## originally adsorbate-free amorphous HfO$_2$ following an uptake of 2.5 HCl per nm², 1.20 nm² supercell
r²SCAN+rVV10 results
remark: a rebuilt layer, which a real surface needn't reach; from a provisional projection; one patch of a glass that a learned potential made
ICOHP_avg,before of retained O–Hf back bonds for surface O that ends up bonded to 1 added H: -6.85 eV
mean ICOHP per intact O–Hf back bond in the modified surface, surface O carrying 1 added H: -4.34 eV